Compound, Space group, Case, Functional, Magnetization M [Bohr magnetons per atom]
rhodochrosite (MnCO3), -, under biaxial strain of +2% in the (10-10) plane, SCAN, 0.0
Pd2Ni3, R-3m, -, PBE, 0.5